DFT results

Q: What does PW91 give for Si5C [P3m1]?
A: The average DOS within approximately ±0.2 eV of the Fermi level is 0.094 states/eV per atom.

Task: estimate the DFT (PBE) result for S₂Ta [R3̄m].
Answer: average DOS within approximately ±0.2 eV of the Fermi level 0.473 states/eV per atom

Task: estimate the DFT (PBEsol) result for the (1 1 0) facet of Au₂BaMn [P4/mmm] (slab thickness = 9.7 Å).
Answer: average DOS within approximately ±0.2 eV of the Fermi level 0.673 states/eV per atom, spin polarisation in the vicinity of the Fermi level -33.36 % and maximum local spin moment 4.054 Bohr magnetons

Q: What does DFT (PBE) give for the (0 0 1) facet of GeSiTi [C2/c] (slab thickness = 4.3 Å)?
A: The average DOS within approximately ±0.2 eV of the Fermi level is 0.751 states/eV per atom.

Task: estimate the DFT-LDA result for NiPtSe₂ [R3m].
Answer: average DOS within approximately ±0.2 eV of the Fermi level 0.578 states/eV per atom and mean Fermi velocity ⟨vF⟩ 5.619 10⁵ m/s

Q: What does DFT (PBEsol) give for the (112̄0) facet of BaO₂Zr [R3m] (slab thickness = 7.5 Å)?
A: The average DOS within approximately ±0.2 eV of the Fermi level is 0.660 states/eV per atom.

Q: What does DFT-LDA give for the (0001) surface of hcp Cu [P63/mmc] (4.2 Å film) (remark: doubtful)?
A: The average DOS within approximately ±0.2 eV of the Fermi level is 0.338 states/eV per atom.

Task: estimate the r2SCAN meta-GGA result for the (111) surface of Ni [Fm-3m] (8.1 Å film).
Answer: average DOS within approximately ±0.2 eV of the Fermi level 1.187 states/eV per atom, spin polarisation in the vicinity of the Fermi level -75.41 % and maximum local spin moment 0.794 Bohr magnetons

Q: What does DFT (PBEsol) give for the (112̄0) facet of ordered Hf₀.₅Zr₀.₅ [P6̄m2] (slab thickness = 6.4 Å) (remark: doubtful)?
A: The average DOS within approximately ±0.2 eV of the Fermi level is 1.128 states/eV per atom.

Task: estimate the r2SCAN meta-GGA result for GePdPtSi [Pmn2₁].
Answer: average DOS within approximately ±0.2 eV of the Fermi level 0.227 states/eV per atom

Task: estimate the DFT (PBEsol) result for the (1 1 0) facet of BaCuH₆In [F4̄3m] (slab thickness = 10.8 Å).
Answer: average DOS within approximately ±0.2 eV of the Fermi level 0.168 states/eV per atom

Task: estimate the WC result for the (0 0 1) facet of C54-Si₂Ti (slab thickness = 10.7 Å).
Answer: average DOS within approximately ±0.2 eV of the Fermi level 0.606 states/eV per atom

Task: estimate the DFT (PBEsol) result for the (0 0 1) facet of Fe₂MgO₃ [I4/mmm] (slab thickness = 12.9 Å).
Answer: average DOS within approximately ±0.2 eV of the Fermi level 0.499 states/eV per atom, spin polarisation in the vicinity of the Fermi level -88.40 % and maximum local spin moment 3.354 Bohr magnetons

Task: estimate the DFT (PBEsol) result for the (1 0 1) facet of GaHf₂ [I4/mcm] (slab thickness = 10.4 Å).
Answer: average DOS within approximately ±0.2 eV of the Fermi level 0.954 states/eV per atom

Q: What does DFT (PBE) give for the (001) surface of rock-salt YBi [Fm-3m] (12.7 Å film)?
A: The average DOS within approximately ±0.2 eV of the Fermi level is 0.133 states/eV per atom.

Task: estimate the DFT (PBEsol) result for NiPd [C2/m].
Answer: average DOS within approximately ±0.2 eV of the Fermi level 1.537 states/eV per atom, mean Fermi velocity ⟨vF⟩ 2.362 10⁵ m/s, spin polarisation in the vicinity of the Fermi level -75.77 % and maximum local spin moment 0.780 Bohr magnetons